DFT results

formula  symmetry  system  functional  remark  result
SrCa2S3  P-3m1  -  GAM  -  static dielectric constant 12.8
MgY2Cu  P4/mmm  -  DFT (r2SCAN)  -  resistivity times mean free path, ρλ (in the basal plane) 16.11 10⁻¹⁶ Ω m²; resistivity times mean free path, ρλ (along c) 14.95 10⁻¹⁶ Ω m²
Fe3GaSi2  P6/mmm  biaxially strained by +1.6% in the (0001) plane  DFT (PBEsol)  -  computed band gap 0.00 eV
MgZn2S2Se  I-4m2  -  hybrid DFT (HSE06)  -  computed band gap 3.17 eV
Zr2P2O  C2/m  -  AM05  -  volume 18.1 Å³ per atom
Na2SnTeO6  R3  -2% [0001] uniaxial strain  DFT (r2SCAN)  without LO-TO splitting  highest zone-center phonon 681 cm⁻¹
SrZnWO5  C2/c  -  EV93  doubtful  electron effective mass 1.60 electron masses
TaCrC  P3m1  -  DFT (PBEsol)  -  elastic constant C13 144.4 GPa; elastic constant C33 475.9 GPa; elastic constant C44 110.3 GPa; Poisson's ratio (Hill average) 0.263; longitudinal speed of sound in a polycrystal 6.225 km/s; transverse speed of sound in a polycrystal 3.530 km/s
LiNaCl2  I-42d  -  DFT (PBEsol)  -  lowest optical phonon at the zone centre (negative if imaginary) 74.31 cm⁻¹; mean electronic relative permittivity 2.327; long-wavelength refractive index (mean over directions) 1.525; birefringence (extraordinary less ordinary index) 0.000
AlB3P2Sb2  Cmm2  -  DFT (r2SCAN)  doubtful: differences from other cells or methods may come from unequal k-meshes, smearings or other settings  mean linear thermal expansion coefficient at 300 K 5.100 10⁻⁶/K; mean Grüneisen parameter at 300 K 0.860
K4IBrCl2F4  Amm2  ε_biax = -4.5% in the (001) plane, all other strains zero  DFT (PBEsol)  without LO-TO splitting  highest zone-center phonon 368 cm⁻¹
Sc4InAl  P-6m2  sheared by +1.5% between the [0001] and [1-100] axes  hybrid DFT (HSE06)  without LO-TO splitting  highest zone-center phonon 282 cm⁻¹